NaSr3SbO6 (space group R-3c) was studied in HSE06 hybrid DFT, where its electronic permittivity equals 3.26, its refractive index equals 1.81, its birefringence equals 0.031, its reflectance below the gap equals 0.083 and its electronic polarisability equals 16.4 Å³ per formula unit.
Ba2CuSbO6 (space group I4/mmm) was studied in HSE06 hybrid DFT, where its electronic permittivity equals 6.39, its refractive index equals 2.53, its birefringence equals 0.595, its reflectance below the gap equals 0.188 and its electronic polarisability equals 20.9 Å³ per formula unit.
Within r2SCAN+U and HSE06, MnGeTeO6 (space group P312) is found to have an electronic permittivity of 3.63, an ionic permittivity of 7.15, a refractive index of 1.91, a birefringence of 0.149, a reflectance below the gap of 0.097 and an electronic polarisability of 11.4 Å³ per formula unit.
RbAuS (space group Cmcm) was studied in r2SCAN and r2SCAN+rVV10, where its electronic permittivity equals 4.34, its ionic permittivity equals 3.07, its refractive index equals 2.08, its birefringence equals 0.501, its reflectance below the gap equals 0.124 and its electronic polarisability equals 10.9 Å³ per formula unit.
Within r2SCAN and r2SCAN+rVV10, ScAlSe3 (space group Ama2) is found to have an electronic permittivity of 5.92, an ionic permittivity of 4.34, a refractive index of 2.43, a birefringence of 0.428, a reflectance below the gap of 0.174 and an electronic polarisability of 19.6 Å³ per formula unit.
Within HSE06 hybrid DFT, Ca2Hf7O16 (space group R-3) is found to have an electronic permittivity of 3.98, a refractive index of 2.00, a birefringence of 0.017, a reflectance below the gap of 0.110 and an electronic polarisability of 36.3 Å³ per formula unit.
CaFe4O6 (space group Cmcm) was studied in HSE06 hybrid DFT, where its electronic permittivity equals 5.72, its refractive index equals 2.39, its birefringence equals 0.208, its reflectance below the gap equals 0.168 and its electronic polarisability equals 17.0 Å³ per formula unit.
Within HSE06 hybrid DFT, Te2SeO7 (space group Pmn2_1) is found to have an electronic permittivity of 3.82, a refractive index of 1.95, a birefringence of 0.025, a reflectance below the gap of 0.104 and an electronic polarisability of 17.4 Å³ per formula unit.